Calculated properties

monoclinic Cr(PO₄)F in C2/c by r2SCAN+U -> C11 106 GPa, C12 87.0 GPa, C13 42.4 GPa, C22 152 GPa, C23 40.7 GPa, C33 168 GPa